We ran RPBE//rev-vdW-DF2 on the surface reaction C₂H₂_ads → CHC_ads + H_ads on CoAl(110), Al/Co termination and found that its energy barrier for the surface reaction from the adsorbed initial state is 1.18 eV and its transition-state energy referenced to the vapour-phase reactant is -1.14 eV.